DFT results

| Formula | Symmetry | Case | Functional | Work function [eV] |
|---|---|---|---|---|
| half-Heusler LuNiSb | F-43m | (110) surface, 6.6 Å film | DFT-PBEsol | 4.05 |
| Au₂Ge₂Te₅ | P3̄m1 | (112̄0)-oriented surface, 6.3-Å-thick slab | DFT-PBE | 4.63 |